W grain boundary diffusion along the Σ9 (221)[1-10] symmetric tilt boundary in fcc Ir was studied in r2SCAN (remark: this method missed its lab check), where its ΔE for moving the solute from its most stable bulk Ir site to the segregation site (negative = downhill) equals -0.20 eV.